First-principles data

Within r²SCAN ΔSCF on r²SCAN+rVV10 geometries, a surface Mg atom (bonded to 5 O, and to O of the adsorbate; level with the adsorbate-free surface's top heavy atom) beside intact adsorbed H2O on bare (100) face of MgO (surface coverage 0.71 nm⁻²) is found to have a core-level Mg 2p3/2 binding-energy shift (relative to the substrate's own line) of 0.60 eV, an initial-state part of the Mg 2p3/2 shift (relative to the substrate's own line) of 0.33 eV and a final-state (screening) part of the Mg 2p3/2 shift (relative to the substrate's own line) of 0.27 eV.